DFT results

PET-OMat-S (machine-learned potential) run on Ni₄SrP₂(100) surface (Cmmm, No. 65), t_film = 9.7 Å finished: surface energy per unit area = 1.26 J/m²